First-principles data

* amorphous In-Ga-Zn oxide (In:Ga:Zn = 2:1:3), In atom (bonded to 5 O; 2.99 Å from the defect) at an O vacancy (charge +2; the missing O was bonded to 2 In and 2 Zn; nearest metals Zn at 2.5 Å, Zn at 2.5 Å, In at 2.5 Å, In at 3.0 Å and Zn at 3.1 Å): r²SCAN (remark: such values missed their lab check, which had only other elements; a learned potential made the glass) indium-115 quadrupolar coupling C_Q 316 MHz, asymmetry parameter of the nuclear quadrupole interaction 0.63
* a-In–Ga–Zn–O with cation ratio In:Ga:Zn = 5:1:6, In atom (bonded to 5 O; to 4 O without the defect; 3.44 Å from the defect) at interstitial H (charge -1; as H on metal; nearest metals Zn at 1.7 Å, Zn at 1.7 Å, Ga at 2.8 Å, Zn at 3.0 Å and In at 3.1 Å): HSE06 on r2SCAN geometries (remark: such values missed their lab check, which had only other elements; a learned potential made the glass; usually not the lowest form at this charge) indium-115 quadrupolar coupling C_Q 278 MHz
* a-InGaZnO4 obtained at a quenching rate of 3 K ps⁻¹, In atom (bonded to 5 O; to 6 O without the defect; 2.61 Å from the defect) at an O vacancy holding one H (charge +1; as H on metal; the missing O was bonded to 1 In, 1 Ga and 2 Zn; nearest metals Ga at 1.9 Å, Zn at 2.1 Å, Zn at 2.5 Å, In at 2.6 Å and Ga at 3.5 Å): HSE06 on r2SCAN geometries (remark: such values missed their lab check, which had only other elements; a learned potential made the glass) indium-115 quadrupolar coupling C_Q -475 MHz
* amorphous oxide of In and Ga in the atomic ratio 1:1, In atom (with a share of the trapped electrons; neighbours O at 2.10, 2.17, 2.40 and 2.64 Å; nearest metal In at 3.02 Å; 4.35 Å from the defect) at interstitial H (charge -1; as a hydroxyl; nearest metals Ga at 2.4 Å, Ga at 2.4 Å, Ga at 2.6 Å, In at 2.9 Å and In at 3.1 Å): LAK on r2SCAN geometries (remark: such values missed their lab check, which had only other elements; a learned potential made the glass; it may ionize in a larger cell; metals trap two of the electrons, and in HSE06 such forms are almost never as stable as charge +1; includes a lasting rearrangement of the glass) indium-115 quadrupolar coupling C_Q 287 MHz, asymmetry parameter of the nuclear quadrupole interaction 0.51
* a-In–Ga–Zn–O with cation ratio In:Ga:Zn = 3:1:1, In atom (bonded to 6 O at 2.06 to 2.35 Å), quenched sample no. 2, free of defects: r²SCAN (remark: such values missed their lab check, which had only other elements; a learned potential made the glass) indium-115 quadrupolar coupling C_Q -259 MHz, asymmetry parameter of the nuclear quadrupole interaction 0.58
* amorphous oxide of In and Zn in the atomic ratio 1:3, In atom (bonded to 4 O and 1 H; to 5 O without the defect; 1.87 Å from the defect) at an O vacancy holding one H (charge +1; as H on metal; the missing O was bonded to 2 In and 2 Zn; nearest metals Zn at 1.8 Å, In at 2.2 Å, In at 2.4 Å, Zn at 2.6 Å and Zn at 3.0 Å): LAK on r2SCAN geometries (remark: such values missed their lab check, which had only other elements; a learned potential made the glass) indium-115 quadrupolar coupling C_Q 286 MHz
* a-In–Ga–Zn–O with cation ratio In:Ga:Zn = 1:4:1, In atom (bonded to 5 O; 2.91 Å from the defect) at an O vacancy (charge +2; the missing O was bonded to 1 In and 2 Ga; nearest metals Ga at 2.1 Å, Ga at 2.3 Å, Ga at 2.5 Å, In at 2.9 Å and Ga at 2.9 Å): LAK on r2SCAN geometries (remark: such values missed their lab check, which had only other elements; a learned potential made the glass) indium-115 quadrupolar coupling C_Q -152 MHz
* a-In–Ga–Zn–O with cation ratio In:Ga:Zn = 1:1:4, In atom (bonded to 5 O at 2.10 to 2.26 Å), quenched sample no. 4, free of defects: LAK on r2SCAN geometries (remark: such values missed their lab check, which had only other elements; a learned potential made the glass) indium-115 quadrupolar coupling C_Q -175 MHz
* amorphous In-Ga-Zn oxide (In:Ga:Zn = 4:2:3), In atom (bonded to 5 O at 2.08 to 2.17 Å), defect-free, quenched sample 2: r²SCAN (remark: such values missed their lab check, which had only other elements; a learned potential made the glass) indium-115 quadrupolar coupling C_Q 277 MHz, asymmetry parameter of the nuclear quadrupole interaction 0.48
* amorphous In-Ga-Zn oxide (In:Ga:Zn = 10:1:1), In atom (bonded to 6 O; to 5 O without the defect; 2.13 Å from the defect) at an O vacancy (charge +2; the missing O was bonded to 2 In and 1 Zn; nearest metals In at 2.1 Å, Zn at 2.2 Å, In at 2.6 Å, In at 3.3 Å and In at 3.4 Å): r²SCAN (remark: such values missed their lab check, which had only other elements; a learned potential made the glass) indium-115 quadrupolar coupling C_Q -214 MHz, asymmetry parameter of the nuclear quadrupole interaction 0.48
* a-In–Ga–Zn–O with cation ratio In:Ga:Zn = 1:3:2, In atom (bonded to 5 O; 3.41 Å from the defect) at interstitial H (charge +1; as a hydroxyl; nearest metals Ga at 2.5 Å, Zn at 2.6 Å, Zn at 2.6 Å, Zn at 2.7 Å and Zn at 2.7 Å): HSE06 on r2SCAN geometries (remark: such values missed their lab check, which had only other elements; a learned potential made the glass) indium-115 quadrupolar coupling C_Q 345 MHz
* amorphous oxide of In and Zn in the atomic ratio 1:1, In atom (bonded to 5 O; to 6 O without the defect; 2.75 Å from the defect) at interstitial H (charge -1; as a hydroxyl; nearest metals Zn at 2.7 Å, In at 2.7 Å, In at 2.8 Å, Zn at 2.8 Å and In at 3.0 Å): r²SCAN (remark: such values missed their lab check, which had only other elements; a learned potential made the glass; it may ionize in a larger cell; metals trap two of the electrons, and in HSE06 such forms are almost never as stable as charge +1; includes a lasting rearrangement of the glass) indium-115 quadrupolar coupling C_Q -328 MHz, asymmetry parameter of the nuclear quadrupole interaction 0.87
* a-In–Ga–Zn–O with cation ratio In:Ga:Zn = 2:2:1, In atom (bonded to 5 O; to 6 O without the defect; 3.83 Å from the defect) at interstitial H (charge -1; as H on metal; nearest metals Ga at 1.6 Å, In at 1.9 Å, Ga at 2.7 Å, Zn at 3.1 Å and Ga at 3.2 Å): HSE06 on r2SCAN geometries (remark: such values missed their lab check, which had only other elements; a learned potential made the glass; usually not the lowest form at this charge) indium-115 quadrupolar coupling C_Q -132 MHz
* a-In–Ga–Zn–O with cation ratio In:Ga:Zn = 4:1:1, In atom (bonded to 6 O; 3.32 Å from the defect) at an O vacancy (charge +2; the missing O was bonded to 3 In and 1 Ga; nearest metals Ga at 2.1 Å, In at 2.5 Å, In at 2.5 Å, In at 2.6 Å and Zn at 2.8 Å): r²SCAN (remark: such values missed their lab check, which had only other elements; a learned potential made the glass) indium-115 quadrupolar coupling C_Q -240 MHz, asymmetry parameter of the nuclear quadrupole interaction 0.57
* amorphous In-Ga-Zn oxide (In:Ga:Zn = 3:1:2), In atom (bonded to 6 O at 2.08 to 2.29 Å), defect-free, quenched sample 4: HSE06 on r2SCAN geometries (remark: such values missed their lab check, which had only other elements; a learned potential made the glass) indium-115 quadrupolar coupling C_Q 199 MHz
* amorphous In-Ga-Zn oxide (In:Ga:Zn = 2:1:1), In atom (bonded to 5 O; 2.97 Å from the defect) at an O vacancy holding two H (charge 0; as two H on metals; the missing O was bonded to 2 Ga and 1 Zn; nearest metals Ga at 1.9 Å, Zn at 1.9 Å, Ga at 2.2 Å, Ga at 2.8 Å and In at 3.6 Å): LAK on r2SCAN geometries (remark: such values missed their lab check, which had only other elements; a learned potential made the glass; includes a lasting rearrangement of the glass) indium-115 quadrupolar coupling C_Q 186 MHz
* amorphous In2O3, In atom (bonded to 5 O; 3.68 Å from the defect) at interstitial H (charge +1; as a hydroxyl; nearest metals In at 2.5 Å, In at 2.6 Å, In at 2.7 Å, In at 2.8 Å and In at 3.0 Å): r²SCAN (remark: such values missed their lab check, which had only other elements; a learned potential made the glass) indium-115 quadrupolar coupling C_Q 166 MHz, asymmetry parameter of the nuclear quadrupole interaction 0.63
* amorphous In-Ga-Zn oxide (In:Ga:Zn = 2:1:2), In atom (bonded to 6 O; 3.43 Å from the defect) at interstitial H (charge +1; as a hydroxyl; nearest metals Ga at 2.4 Å, In at 2.4 Å, In at 2.7 Å, Zn at 2.8 Å and Zn at 3.0 Å): HSE06 on r2SCAN geometries (remark: such values missed their lab check, which had only other elements; a learned potential made the glass) indium-115 quadrupolar coupling C_Q 227 MHz
* amorphous oxide of In and Ga in the atomic ratio 2:1, In atom (bonded to 5 O; to 4 O without the defect; 3.97 Å from the defect) at an O vacancy holding one H (charge +1; as H on metal; the missing O was bonded to 1 In and 2 Ga; nearest metals Ga at 2.1 Å, Ga at 2.5 Å, In at 3.1 Å, Ga at 3.2 Å and Ga at 3.6 Å): r²SCAN (remark: such values missed their lab check, which had only other elements; a learned potential made the glass) indium-115 quadrupolar coupling C_Q -339 MHz, asymmetry parameter of the nuclear quadrupole interaction 0.51
* a-In–Ga–Zn–O with cation ratio In:Ga:Zn = 1:3:6, In atom (with a share of the trapped electrons; neighbours O at 2.09, 2.18, 2.32, 2.57 and 2.61 Å; nearest metal Zn at 2.78 Å; 1.91 Å from the defect) at an O vacancy (charge 0; the missing O was bonded to 1 In and 2 Zn; nearest metals Zn at 1.6 Å, Zn at 1.7 Å, In at 1.9 Å, Zn at 3.0 Å and Zn at 3.0 Å): r²SCAN (remark: such values missed their lab check, which had only other elements; a learned potential made the glass) indium-115 quadrupolar coupling C_Q -314 MHz, asymmetry parameter of the nuclear quadrupole interaction 0.43
* amorphous oxide of In and Zn in the atomic ratio 5:1, In atom (bonded to 6 O; 3.92 Å from the defect) at an O vacancy holding one H (charge -1; as H on metal; the missing O was bonded to 3 In; nearest metals In at 1.9 Å, In at 2.0 Å, In at 2.4 Å, In at 2.7 Å and Zn at 4.0 Å): HSE06 on r2SCAN geometries (remark: such values missed their lab check, which had only other elements; a learned potential made the glass; the structure isn't a minimum in HSE06; it may ionize in a larger cell; metals trap two of the electrons, and in HSE06 such forms are almost never as stable as charge +1) indium-115 quadrupolar coupling C_Q 147 MHz
* a-In–Ga–Zn–O with cation ratio In:Ga:Zn = 1:2:1, In atom (bonded to 6 O; 3.75 Å from the defect) at interstitial H (charge -1; as a hydroxyl; nearest metals Zn at 2.3 Å, Zn at 2.4 Å, Ga at 2.5 Å, In at 2.7 Å and In at 3.0 Å): HSE06 on r2SCAN geometries (remark: such values missed their lab check, which had only other elements; a learned potential made the glass; metals trap two of the electrons, and in HSE06 such forms are almost never as stable as charge +1; the sign means little, as η is near 1) indium-115 quadrupolar coupling C_Q 262 MHz
* amorphous In-Ga oxide (In:Ga = 3:1), In atom (bonded to 4 O; to 5 O without the defect; 2.47 Å from the defect) at an O vacancy (charge +2; the missing O was bonded to 2 In and 1 Ga; nearest metals In at 2.5 Å, In at 2.6 Å, Ga at 2.9 Å, Ga at 3.1 Å and In at 3.5 Å): LAK on r2SCAN geometries (remark: such values missed their lab check, which had only other elements; a learned potential made the glass) indium-115 quadrupolar coupling C_Q -262 MHz